First-principles data

Crystal, Space group, Case, Theory, Substitution energy [eV]
SnGeO₄, "P4̄2₁m, #113", "substitutional bismuth on the tin site, on 1 of 4 sublattice sites", SevenNet-0 (machine-learned potential), 2.7